Relaxed structures from a DFT study of F on N's site next to a vacancy of Ga in GaN (P63mc)

They can include metastable forms, forms that only their symmetry keeps from distorting, and reference structures, such as a clean host or a free molecule. Many lattices were held, and may come from another functional. Learned potentials proposed many of the starting structures, and made any amorphous part.

A supercell with the defect (1 F, 35 Ga and 35 N atoms, charge +1, net moment 2 μB), relaxed in r2SCAN:
71
Lattice="-7.9599 2.7574 5.1846 7.9599 -2.7574 5.1846 4.7759 8.2721 5.1846" pbc="T T T"
N 0.003 1.834 1.948
Ga -1.587 0.931 2.583
Ga 1.593 0.911 2.577
N -1.585 0.915 4.539
N 4.789 0.925 4.546
N 1.597 1.099 4.491
N -3.18 3.685 4.548
N -0.006 3.675 4.549
N 6.37 -1.833 4.551
N 3.188 3.67 4.551
Ga 4.785 -0.89 5.21
Ga -0.012 1.835 5.217
Ga 3.215 1.827 5.21
Ga 6.374 1.836 5.191
Ga -3.195 1.855 5.182
Ga -1.585 4.581 5.194
Ga 1.592 4.581 5.19
Ga 4.772 4.585 5.164
Ga 3.164 7.36 5.161
N 4.788 -0.914 7.148
N -3.185 1.84 7.131
N -0.008 1.844 7.15
N 3.194 1.844 7.147
N 6.371 1.838 7.143
N -4.774 4.592 7.132
N -1.593 4.602 7.14
N 1.593 4.593 7.142
N 4.777 4.586 7.143
N 7.959 4.595 7.132
N 0.002 7.347 7.15
N 3.173 7.357 7.141
N 6.37 7.352 7.127
Ga 4.774 6.435 7.554
Ga 1.595 0.906 7.743
Ga -0.008 9.205 7.745
Ga -1.593 0.936 7.792
Ga 4.778 0.922 7.783
Ga 7.958 0.911 7.781
Ga -3.183 3.678 7.781
Ga -0.001 3.679 7.783
Ga 3.174 3.671 7.774
Ga 6.379 3.671 7.769
Ga 9.538 3.666 7.792
Ga -4.791 6.423 7.791
Ga -1.583 6.434 7.788
Ga 1.584 6.426 7.775
Ga 7.956 6.439 7.762
N 1.59 0.933 9.722
N 0.003 3.681 9.733
N 3.176 3.679 9.729
N 6.366 3.686 9.725
N 9.542 3.663 9.738
F 4.584 6.333 9.651
N 8.12 6.349 9.675
N -1.595 6.431 9.732
N 1.585 6.425 9.73
N -3.199 9.187 9.736
N 0.016 9.185 9.726
Ga -1.583 10.117 10.308
Ga 0.005 1.842 10.365
Ga 3.173 1.821 10.367
Ga 4.772 4.423 10.433
Ga 1.582 4.589 10.385
Ga 7.95 4.588 10.4
Ga -0.021 7.358 10.365
Ga 3.024 7.442 10.436
N 1.59 4.592 12.331
N 4.768 4.598 12.324
N 3.178 7.35 12.327
N 6.376 7.357 12.415
Ga 4.801 6.452 12.934

A supercell with the defect (1 F, 35 Ga and 35 N atoms, charge +1, net moment 2 μB), relaxed in HSE06:
71
Lattice="-7.9599 2.7574 5.1846 7.9599 -2.7574 5.1846 4.7759 8.2721 5.1846" pbc="T T T"
N -0.005 1.837 1.949
Ga 1.591 0.919 2.547
Ga -1.591 0.929 2.587
N -1.584 0.912 4.545
N 4.786 0.923 4.55
N 1.595 1.152 4.47
N 6.371 -1.835 4.553
N -3.181 3.685 4.55
N -0.008 3.679 4.553
N 3.185 3.672 4.554
Ga 4.804 -0.886 5.222
Ga -0.029 1.847 5.227
Ga 3.227 1.839 5.222
Ga 6.375 1.837 5.193
Ga -3.197 1.854 5.18
Ga -1.589 4.581 5.197
Ga 1.591 4.581 5.196
Ga 4.77 4.586 5.165
Ga 3.163 7.358 5.162
N -3.18 1.843 7.13
N 6.368 1.839 7.146
N -4.77 4.595 7.133
N -1.593 4.601 7.144
N 1.593 4.595 7.147
N 4.775 4.584 7.146
N 7.957 4.587 7.132
N 3.171 7.358 7.144
N 6.369 7.352 7.138
N 4.783 -0.916 7.154
N -0.006 1.843 7.154
N 3.191 1.843 7.153
N 0 7.348 7.155
Ga 4.771 6.433 7.538
Ga 1.593 0.881 7.746
Ga 7.962 6.433 7.731
Ga -0.033 9.216 7.748
Ga -1.591 0.933 7.794
Ga 4.776 0.921 7.785
Ga 7.955 0.913 7.782
Ga -3.183 3.678 7.781
Ga 0 3.678 7.786
Ga 3.172 3.67 7.779
Ga 6.375 3.671 7.771
Ga 9.539 3.662 7.794
Ga -4.79 6.426 7.794
Ga -1.586 6.434 7.791
Ga 1.582 6.428 7.779
F 4.576 6.325 9.649
N 1.59 0.937 9.736
N 0.001 3.682 9.736
N 3.176 3.679 9.734
N 6.361 3.688 9.73
N 9.542 3.661 9.74
N 8.167 6.319 9.653
N -1.599 6.43 9.734
N 1.584 6.425 9.735
N 0.018 9.182 9.739
N -3.203 9.185 9.751
Ga -1.584 10.117 10.297
Ga 0.005 1.842 10.364
Ga 3.172 1.821 10.366
Ga 4.769 4.416 10.444
Ga 1.581 4.588 10.387
Ga 7.95 4.565 10.411
Ga -0.024 7.354 10.364
Ga 3.017 7.443 10.445
N 1.588 4.589 12.334
N 4.767 4.598 12.331
N 3.176 7.349 12.332
N 6.371 7.355 12.398
Ga 4.82 6.464 12.936

A supercell with the defect (1 F, 35 Ga and 35 N atoms, charge +1, net moment 2 μB), relaxed in PBEsol:
71
Lattice="-7.9599 2.7574 5.1846 7.9599 -2.7574 5.1846 4.7759 8.2721 5.1846" pbc="T T T"
N 0.007 1.834 1.946
Ga -1.583 0.934 2.579
Ga 1.596 0.913 2.6
N 6.375 -1.831 4.547
N -1.584 0.92 4.535
N 4.789 0.925 4.543
N 1.598 1.076 4.497
N -3.18 3.687 4.542
N -0.005 3.678 4.544
N 3.195 3.673 4.547
Ga 4.771 -0.898 5.194
Ga 0.006 1.828 5.202
Ga 3.2 1.82 5.194
Ga 6.371 1.834 5.186
Ga -3.19 1.859 5.181
Ga -1.582 4.581 5.19
Ga 1.594 4.58 5.184
Ga 4.774 4.581 5.163
Ga 3.161 7.364 5.157
N 4.79 -0.913 7.14
N -3.185 1.842 7.128
N -0.008 1.846 7.142
N 3.196 1.846 7.139
N 6.373 1.839 7.138
N -4.773 4.59 7.129
N -1.593 4.603 7.136
N 1.595 4.592 7.137
N 4.779 4.587 7.141
N 7.959 4.598 7.129
N 0.004 7.348 7.142
N 3.174 7.359 7.138
N 6.376 7.356 7.123
Ga 4.78 6.439 7.548
Ga 1.596 0.935 7.747
Ga -1.593 0.94 7.789
Ga 4.781 0.924 7.775
Ga 7.96 0.911 7.779
Ga -3.182 3.679 7.779
Ga -0.002 3.682 7.778
Ga 3.177 3.673 7.769
Ga 6.381 3.671 7.767
Ga 9.536 3.667 7.79
Ga -4.791 6.419 7.79
Ga -1.579 6.434 7.783
Ga 1.586 6.424 7.768
Ga 7.959 6.44 7.782
Ga 0.017 9.193 7.75
N 1.591 0.934 9.721
N 0.004 3.682 9.728
N 3.174 3.676 9.724
N 6.37 3.686 9.722
N 9.547 3.661 9.733
F 4.585 6.331 9.654
N -1.593 6.432 9.727
N 1.582 6.425 9.724
N 8.105 6.362 9.679
N -3.196 9.188 9.737
N 0.018 9.187 9.725
Ga -1.58 10.119 10.316
Ga 0.003 1.844 10.366
Ga 3.176 1.82 10.368
Ga 4.772 4.413 10.429
Ga 1.582 4.589 10.381
Ga 7.955 4.606 10.384
Ga -0.023 7.357 10.365
Ga 3.016 7.447 10.429
N 1.592 4.593 12.326
N 4.77 4.597 12.32
N 3.178 7.352 12.321
N 6.376 7.358 12.493
Ga 4.779 6.44 12.943

A supercell with the defect (1 F, 35 Ga and 35 N atoms, charge +1, net moment 2 μB), relaxed in RPBE:
71
Lattice="-7.9599 2.7574 5.1846 7.9599 -2.7574 5.1846 4.7759 8.2721 5.1846" pbc="T T T"
N 0.012 1.829 1.949
Ga -1.584 0.934 2.578
Ga 1.596 0.902 2.609
N -1.584 0.921 4.534
N 4.79 0.927 4.541
N 1.6 1.013 4.52
N -3.18 3.688 4.546
N 0 3.665 4.546
N 3.19 3.667 4.55
N 6.363 -1.83 4.551
Ga 4.758 -0.894 5.196
Ga 0.011 1.814 5.205
Ga 3.196 1.811 5.195
Ga 6.372 1.833 5.188
Ga -3.193 1.858 5.181
Ga -1.577 4.578 5.189
Ga 1.592 4.583 5.185
Ga 4.772 4.582 5.163
Ga 3.162 7.363 5.159
N 4.791 -0.91 7.141
N -3.19 1.839 7.131
N -0.01 1.844 7.144
N 3.197 1.846 7.141
N 6.375 1.838 7.141
N -4.779 4.589 7.132
N -1.592 4.603 7.136
N 1.593 4.593 7.138
N 4.78 4.589 7.144
N 7.961 4.604 7.132
N 0.003 7.348 7.144
N 3.176 7.357 7.142
N 6.375 7.355 7.118
Ga 4.783 6.44 7.559
Ga 1.596 0.926 7.735
Ga 0.01 9.199 7.738
Ga -1.597 0.939 7.791
Ga 4.781 0.925 7.779
Ga 7.962 0.908 7.779
Ga -3.183 3.679 7.778
Ga -0.002 3.68 7.779
Ga 3.177 3.673 7.769
Ga 6.384 3.672 7.766
Ga 9.537 3.67 7.791
Ga -4.791 6.42 7.791
Ga -1.58 6.433 7.786
Ga 1.586 6.425 7.768
Ga 7.95 6.445 7.791
N 1.589 0.931 9.711
N 0.005 3.68 9.731
N 3.177 3.683 9.724
N 6.373 3.683 9.72
N 9.54 3.669 9.736
N -1.591 6.432 9.731
N 1.59 6.425 9.725
F 4.652 6.366 9.677
N 8.05 6.393 9.701
N -3.196 9.189 9.727
N 0.014 9.19 9.715
Ga -1.582 10.119 10.315
Ga 0.001 1.84 10.365
Ga 3.172 1.822 10.367
Ga 4.779 4.418 10.429
Ga 1.583 4.59 10.384
Ga 7.946 4.617 10.387
Ga -0.019 7.362 10.364
Ga 3.028 7.447 10.429
N 1.592 4.595 12.329
N 4.77 4.598 12.322
N 3.181 7.352 12.323
N 6.377 7.358 12.421
Ga 4.788 6.444 12.93
